Simulation summary

According to RPBE on r2SCAN geometries, a recoiling W atom in S<sub>2</sub>W (2H polytype, bonded to 6 S, 150-atom supercell at 0 K, r2SCAN+rVV10 lattice, recoil along [-1 0.73 0.27 -0.02], 55° off a bond direction, passing 0.8 Å from the W atom 3.1 Å ahead, single trajectory at 51.4 eV recoil) (remark: not checked against measurements) has a stored energy of the relaxed damage of 13.36 eV. According to HISS, an H interstitial near where HfO<sub>2</sub> meets the (0001) face of GaN (z = 0.1 Å into the GaN from interface 2, GaN N face (000-1) against HfO<sub>2</sub>, coordination 1 N (q = +1) and 3 Hf (q = -1)) (remark: one site in one model; a metastable level in HSE06; includes a wider rearrangement of the stack; the H stays a proton, with its electrons on the stack's own atoms; not converged with the cell's size; the same calculation in HSE06 missed its lab check) has a 0/-1 trap level above the GaN valence band edge of 1.15 eV.